DFT results

crystal & symmetry & method & E(first peak) − E(first inflection) [eV] \\
\hline
CaCrP2O7 & #2 & DFT (r2SCAN) & 2.6 \\
A-site-ordered perovskite SrCu3Sn4O12 & - & DFT (r2SCAN) & 0.4 \\
Sc2SBr2 & R-3m & DFT (r2SCAN) & 0.7 \\